DFT results

[PBEsol on HSE06 geometries] diamond-cubic Ge (Fd-3m), (Fᵢ + V_Ge) complex, at the measured lattice, charge -1, spin 1, about Cs symmetry, nucleus: Ge with 3 Ge at 2.47 to 2.53 Å, 3.36 Å from the atom with the most spin (remark: the ground state is unsure; probably depends on the cell's size; not a gapped ground state in this method; the isotropic part lacks core polarization): ⁷³Ge isotropic HF parameter a = -94.0 MHz, ⁷³Ge anisotropic hf coupling A_aniso (A∥ = A_iso + 2A_aniso) = -1.89 MHz